DFT results

Task: estimate the r2SCAN result for Cd₃NaCsO₄ (Cm, no. 8).
Answer: electron band mass 0.27 m_0

Task: estimate the r2SCAN+U result for CeFeP₂O₈ (P3̄, no. 147).
Answer: electron band mass 12.00 m_0

Q: What does r2SCAN+rVV10 give for Rb3Y3NbS8 (R-3m)?
A: The electron band mass is 2.20 m_0.

Task: estimate the r2SCAN+rVV10 result for C₃₂H₃₄N₂O₂S₂ (P1̄, no. 2).
Answer: electron band mass 3.00 m_0

Task: estimate the r2SCAN+rVV10 result for Bi₂Tl₃SbSe₆ (C2/m, no. 12).
Answer: electron band mass 0.13 m_0

Q: What does HSE06 + SOC give for Bi3SbTe6 (R-3m)?
A: The electron band mass is 0.18 m_0.

Q: What does r2SCAN+U give for CrRb₂CsF₆ (P1̄, no. 2)?
A: The electron band mass is 7.20 m_0.

Task: estimate the r2SCAN+rVV10 result for NaCa2ScBr8 (P2/m).
Answer: electron band mass 11.00 m_0

Task: estimate the r2SCAN result for W₂BiLiO₈ (P2/c, no. 13).
Answer: electron band mass 1.90 m_0

Task: estimate the r2SCAN result for Hf₂NaK₃S₆ (C2/m, no. 12).
Answer: electron band mass 1.10 m_0

Task: estimate the r2SCAN+rVV10 result for Cs₂Br₅Cl₁₂ (C2/m, no. 12).
Answer: electron band mass 7.70 m_0

Q: What does r2SCAN give for Na4Au2SbAs (Amm2)?
A: The electron band mass is 0.20 m_0.

Q: What does r2SCAN give for AgRbF₄ (I4/mcm, no. 140)?
A: The electron band mass is 8.50 m_0.

Q: What does r2SCAN give for Zn₃Na₂Cl₈ (R3̄m, no. 166)?
A: The electron band mass is 0.42 m_0.

Task: estimate the r2SCAN+rVV10 result for C₄H₈Br₄O₂Sn (Pbcn, no. 60).
Answer: electron band mass 0.82 m_0

Q: What does r2SCAN give for CsNa2SbO4 (I-42m)?
A: The electron band mass is 0.47 m_0.